DFT results

- RhSc3B2 [P63/mmc, hexagonal]: r2SCAN formation energy per atom -0.52 eV atom⁻¹
- AuMnF3 [I4/mmm, tetragonal]: r2SCAN+U formation energy per atom -1.92 eV atom⁻¹
- SnZnCs2 [P3121, trigonal]: r2SCAN formation energy per atom -0.21 eV atom⁻¹
- Sn3Sc2N4 [P-3m1, trigonal]: r2SCAN+rVV10 formation energy per atom -0.68 eV atom⁻¹
- Ti4PtN3 [P-6m2, hexagonal]: r2SCAN formation energy per atom -1.62 eV atom⁻¹
- Ta4N5 [I4/m, tetragonal]: r2SCAN formation energy per atom -1.27 eV atom⁻¹
- Pt2Mn [P4/mmm, tetragonal]: r2SCAN formation energy per atom -0.53 eV atom⁻¹
- In4As2S3 [Cmc21]: r2SCAN+rVV10 formation energy per atom -0.56 eV atom⁻¹
- Ni2SiO5 [C2/m, monoclinic]: HSE06 formation energy per atom -1.66 eV atom⁻¹
- PdOsLu [P1, triclinic]: r2SCAN formation energy per atom -0.58 eV atom⁻¹
- TiNi3O5 [P63/mmc, hexagonal]: r2SCAN+U formation energy per atom -1.59 eV atom⁻¹
- InLaO3 [Pnma, orthorhombic]: r2SCAN formation energy per atom -2.77 eV atom⁻¹
- Zn2CrNb3C [Fd-3m, cubic]: PBEsol formation energy per atom -0.24 eV atom⁻¹
- Ir7Ni3 [C2/m, monoclinic]: r2SCAN formation energy per atom 0.06 eV atom⁻¹
- Ni24Co3Ge5 [Pm-3m, cubic]: r2SCAN formation energy per atom -0.12 eV atom⁻¹
- Au2Sc2SnS4 [P3m1]: r2SCAN+rVV10 formation energy per atom -1.21 eV atom⁻¹
- In2FeTe4 [Cm, monoclinic]: r2SCAN+rVV10 formation energy per atom -0.27 eV atom⁻¹
- GaCoCr2 [P21/m, monoclinic]: r2SCAN formation energy per atom -0.07 eV atom⁻¹
- Pt5CrNb [Amm2, orthorhombic]: r2SCAN formation energy per atom -0.58 eV atom⁻¹
- Cu3GdO3 [Pnna, orthorhombic]: r2SCAN formation energy per atom -1.63 eV atom⁻¹
- Li2CuFeO4 [I-4m2]: r2SCAN+U formation energy per atom -1.63 eV atom⁻¹
- ZrRh2Pt5Al4 [I4/mmm]: r2SCAN formation energy per atom -1.10 eV atom⁻¹
- SrRu2Te5 [P21/c]: r2SCAN formation energy per atom -0.68 eV atom⁻¹
- Sn12Pd4Ba [Im-3, cubic]: r2SCAN formation energy per atom -0.35 eV atom⁻¹